Computed values

We ran r2SCAN+rVV10 on HgBiAs (P3m1) and found that its relative excess of N(E) just below EF over N(E) just above is -0.10 % and its smaller of the densities of states just below and just above the Fermi level is 0.26 per eV per atom.
We ran r2SCAN on CsCu4S3 (P4/mmm) and found that its relative excess of N(E) just below EF over N(E) just above is 30 % and its smaller of the densities of states just below and just above the Fermi level is 0.37 per eV per atom.